Calculated properties

| Compound | Space group | System | Functional | Remark | Result |
|---|---|---|---|---|---|
| zinc-blende GaP | - | gallium-on-phosphorus antisite, charge -1, spin 1/2, about Cs symmetry, nucleus: P with 4 Ga at 2.35 to 2.37 Å, 3.97 Å from the atom with the most spin | r2SCAN on HSE06 geometries | the isotropic part lacks core polarization | A_iso(³¹P) 44.2 MHz; ³¹P dipolar HFC A_dip (A∥ = A_iso + 2A_dip) 11.8 MHz |
| amorphous In-Ga-Zn-O (In:Ga:Zn = 1:3:2) | - | Zn atom (bonded to 4 O at 1.87 to 2.10 Å), defect-free, quenched sample 6 | LAK on r2SCAN geometries | such values missed their lab check; a learned potential made the glass | QCC C_Q for Zn-67 -26.5 MHz |
| gas-phase dissociative ionization e⁻ + CuCp(OH) → CuCp⁺ + OH + 2 e⁻ | - | - | CCSD(T)//ωB97X-D3(BJ) | not checked against measurements | 0 K thermochemical threshold energy 10.48 eV |
| Ni2Si (nickel silicide) | Pnma | Co2Si-type structure, axes b < a < c, in shear on (010) along [100], other stresses relaxed | r²SCAN | - | bond length d of the most stretched Ni–Ni pair at a shear strain of 12.2% 3.053 Å; bond length d of the most stretched Ni–Ni pair at a shear strain of 13.1% 3.086 Å; bond length d of the most stretched Ni–Ni pair at a shear strain of 14% 3.136 Å; bond length d of the most stretched Ni–Ni pair at a shear strain of 15.8% 3.221 Å; bond length d of the most stretched Ni–Ni pair at a shear strain of 17.5% 3.319 Å |
| InP | F-43m | Ti on In's site at the In core of the 30° Shockley partial, Burgers vector 1/6⟨112⟩, line along ⟨110⟩, glide plane (111), core structure: glide set, with its core atoms paired along the line, one defect per 16.7 Å of line | r²SCAN | this method missed its lab check in Si | binding energy to the dislocation in charge state 0 (positive = attractive) 0.25 eV; binding energy to the dislocation in charge state +1 (positive = attractive) 0.50 eV |
| low quartz SiO2(10-10) with 7.6 vicinal silanols per square nanometre | - | etch step (*O)3Si(OH) + HF(g) + HF(g) → (*O)2SiF(OH) + *OH + HF(g) (HF breaking the Si-O back bond, with a second HF as the proton's relay), 1.31 nm² cell | transition-state theory on r2SCAN+rVV10 | this method missed its lab check on barriers; the products lie above the transition state | log₁₀ of the surface reaction rate constant k (s⁻¹) from the adsorbed state at 25 °C -16.8; log₁₀ of the surface reaction rate constant k (s⁻¹) from the adsorbed state at 250 °C -4.6; log₁₀ of the surface reaction rate constant k (s⁻¹) from the adsorbed state at 600 °C 1.8 |
| bare β-Mo2N(001) | - | ordered monolayer of the phosphonic acid C6H7O3P (R-PO(OH)2 → RPO3H* + ½ H2, R = phenyl), 3.69 molecules per nm², 2 per cell | rev-vdW-DF2 | this kind of calculation missed its lab check; r2SCAN+rVV10's magnetism here may be an artefact; such changes were mostly too negative; protons moved, so the layer isn't quite the equation's product | overlayer-induced change in work function ΔW -1.34 eV |
| InGaZnO4 (indium gallium zinc oxide) | - | recoil event initiated on the oxygen sublattice, layered, Ga/Zn-ordered structure, axes b < a < c, bonded to 3 In and 1 Zn, 182-atom cell at 0 K, kicked about 3° off [001], 60° from pointing at a bonded neighbour, on a line that passes 1.7 Å from the Zn atom 4.1 Å ahead | r2SCAN molecular dynamics | may be off, as a trajectory didn't conserve energy well | peak displacement of the struck atom (14.3 eV recoil) 3.96 Å |
| wet-etch step in which aqueous OH⁻ breaks the Hf-O bond of the HfO2 cluster model Hf(OH)3-OHf(OH)3 | - | 6 further explicit waters, etchant at 1 mol/L, hydrolysis | ωB97M-V/SMD//B3LYP-D4 | this method missed its lab check; the change with temperature is unreliable; the metal has fewer neighbors than in many solids, so may react far more easily than its film; the metal may hold too few waters; ωB97M-V's barriers on metals are below measured ones; forms with a further bridge, which can be much lower, were left out | overall free-energy barrier ΔG‡ (80 °C, largest climb from the reactants or any earlier minimum) 51.4 kJ/mol; lg(k/s⁻¹) per bond from Eyring theory at 80 °C and c(etchant) = 1 mol/L 5.3 |
| substitutional gallium (Ga_Al) near the interface in an amorphous Al2O3-on-InGaZn4O7 stack, both layers amorphous | - | 1.8 Å into the amorphous Al2O3 from interface 2, at a site bonded to 5 O | HSE | one site in one model; the glass itself may hold the carrier; involves a charge at which the stack's own anions bond to each other; not converged with the cell's size; this method missed its lab check; includes rebonding | mass-weighted structural difference between the equilibrium geometries in charge states +2 and 0 10.7 amu^½ Å |
| cristobalite-like GeSe2 | I-42d | manganese atom occupying a germanium lattice site | r2SCAN+rVV10 with HSE06 band edges | less sure for a partly filled d or f shell; this method missed its lab check | (1+/0) charge transition level above the VBM 0.29 eV; (1+/0) charge transition level below the CBM 2.08 eV; (0/1-) charge transition level above the VBM 0.77 eV; (0/1-) charge transition level below the CBM 1.60 eV; (1-/2-) charge transition level above the VBM 1.56 eV; (1-/2-) charge transition level below the CBM 0.81 eV |
| baddeleyite (ZrO2) | - | arsenic atom occupying an oxygen lattice site, threefold O site, charge +5, As relaxed off the site, like an interstitial beside a vacancy | r²SCAN | - | As displacement from the ideal lattice site 1.76 Å |
| reaction [Ba(C3H2O4)(H2O)8] ⇌ [Ba(C3H2O4)(OH)(H2O)5]⁻ + 2 H2O + H⁺ in aqueous solution | - | ligand, in any protonation state: malonate | ωB97M-V/SMD//B3LYP-D4 with no outer waters and a literature proton hydration energy | this method missed its lab check; the method's mean absolute error on like measurements is 4.1 log units | ionisation constant pKa at 25 °C 15.5; ΔG° of reaction at 25 °C 88.4 kJ/mol |
| single F atom adsorbed on W(100) | - | - | transition-state theory on PBEsol | the same calculation in r2SCAN+rVV10 missed its lab check on barriers; the prefactor is assumed, and may be tenfold off | single-path hopping rate in the most favourable direction at 25 °C 3.6e+10 s⁻¹; single-path hopping rate in the most favourable direction at 100 °C 1.3e+11 s⁻¹ |
| the gas-phase protolysis SiH2Cl2 + CH3SH → SiH2ClSCH3 + HCl | - | - | ωB97M-V//ωB97X-D3(BJ) | - | ΔH of reaction at 298 K 32.3 kJ/mol; Gibbs free energy of the products relative to the reactants at 100 °C and 1 bar 36.1 kJ/mol; Gibbs free energy of the products relative to the reactants at 200 °C and 1 bar 37.3 kJ/mol; Gibbs free energy of the products relative to the reactants at 300 °C and 1 bar 38.4 kJ/mol; Gibbs free energy of the products relative to the reactants at 400 °C and 1 bar 39.5 kJ/mol |
| SiH4 adsorbed on Si-terminated NbSi2(10-12) precovered with 5.2 I per nm² | - | 1.53 nm² cell | RPBE//rev-vdW-DF2 | the same calculation in rev-vdW-DF2 missed its lab check on clean surfaces; the layer rearranges into a higher form than its reference, and a lower one may exist; an adsorbed state may be short-lived | coverage-induced change in adsorption energy from the clean surface (positive if weaker) 0.53 eV |
| indium zinc oxide (amorphous, 1 In per 3 Zn) | - | O atom (bonded to 4 Zn; 3.40 Å from the defect) at an O vacancy (charge 0; the missing O was bonded to 2 In and 2 Zn; nearest metals Zn at 1.8 Å, In at 2.2 Å, In at 2.2 Å, Zn at 2.4 Å and Zn at 3.1 Å) | LAK on r2SCAN geometries | such values missed their lab check; a learned potential made the glass; it may ionize in a larger cell | NQCC C_Q for ¹⁷O -2.54 MHz |
| gas-phase dissociative ionization e⁻ + CrO2Et2 → Cr(O)Et2⁺ (rearranged) + O + 2 e⁻ | - | - | ωB97M-V//ωB97X-D3(BJ) | not checked against measurements; unsure, as CCSD(T) disagrees; the double hybrid and the other functionals disagree | 0 K thermochemical threshold energy 12.13 eV |
| alpha-Ga2O3 | - | cerium atom occupying a gallium lattice site | DD-RSH-CAM | the carriers may be the host's own; a charge may not be stable; a further charge may be stable; not checked against measurements | maximum stable charge state 2 e |
| CNH adsorbed on Al/Cu-terminated η2-CuAl(001) (axes b < c < a) | - | - | rev-vdW-DF2 | - | closest C(ads)–Al(surf) contact 1.94 Å; closest C(ads)–Cu(surf) contact 1.97 Å; closest N(ads)–Al(surf) contact 2.00 Å; adsorbate C–N bond length 1.47 Å; adsorbate N–H bond length 1.03 Å |
| inward migration of S at the Al3Ti(110) surface with Al termination | - | 1.4 S atoms/nm², from its most stable site on the surface to that 2.15 to 5 Å deep | rev-vdW-DF2 + harmonic transition-state theory | not checked against measurements; the saddle leads to a state with a displaced host atom | base-10 logarithm of the rate constant in s⁻¹ at 200 °C -36.9; base-10 logarithm of the rate constant in s⁻¹ at 300 °C -28.2; base-10 logarithm of the rate constant in s⁻¹ at 400 °C -22.2 |
| splitting of surface-bound SiH3Cl into surface-bound SiH2Cl and H on the Co/Si-terminated (100) face of CoSi already carrying 8.5 adsorbed chlorine atoms per square nanometer | - | 1.17 nm² cell | RPBE//rev-vdW-DF2 | the surface itself rearranges; the layer rearranges into a higher form than its reference, and a lower one may exist | reverse activation barrier from the separately adsorbed products 0.56 eV |
| zircon-type ZrSiO4 | - | fluorine atom occupying an oxygen lattice site, charge 0, spin 1/2, about Cs symmetry, nucleus: Si with 4 O at 1.62 to 1.63 Å, 3.54 Å from the atom with the most spin | DD-PBE0 on HSE06 geometries | this charge is never the stable one | local spin population from Voronoi analysis 0.002 electrons |
| a rearranged form of hydroxylated tetragonal SrTiO3(001), SrO-ended, with OH that bridge two Sr and lattice OH, after replacing 1.7 OH per nm² by Br | - | 1.21 nm² cell | r2SCAN+rVV10 | - | vacuum-referenced VBM of the slab's upper half -6.55 eV; lowest unoccupied state in the upper half of the slab, referenced to the vacuum level -3.93 eV |